formula	case	functional	remark	Et − Ev (+1/-1), a-HfO2 [eV]
V_O with added H near the a-HfO2/a-SiO2 interface (model 2)	0.3 Å into the a-HfO2 from interface 1	TASK	one site in one model; the same calculation in HSE06 missed its lab check	4.10